Ba2Mg3H10 in C2/m; r²SCAN; magnetic moment per atom: 0.00 μB per atom
IrLaSi3 in #107; r²SCAN; magnetic moment per atom: 0.00 μB per atom
Cs3O4Os in #139; r²SCAN (remark: the magnetic order is undecided); magnetic moment per atom: 0.00 μB per atom
B4Mn3MoW2 in #38; r²SCAN; magnetic moment per atom: 0.00 μB per atom
NiPSc in #62; r²SCAN; magnetic moment per atom: 0.00 μB per atom
AlPtSc in #189; r²SCAN; magnetic moment per atom: 0.00 μB per atom
Rb2Te2 in Pbam; HSEsol; magnetic moment per atom: 0.00 μB per atom
Ba2O3Pd in #71; rev-vdW-DF2; magnetic moment per atom: 0.00 μB per atom
CoCuGe2Mn in #51; r²SCAN; magnetic moment per atom: 0.00 μB per atom
Fe2CoAl in F-43m; r²SCAN; magnetic moment per atom: 1.54 μB per atom
ZrNbC2 in I41/amd; r²SCAN; magnetic moment per atom: 0.00 μB per atom
In5Y in #65; r²SCAN; magnetic moment per atom: 0.00 μB per atom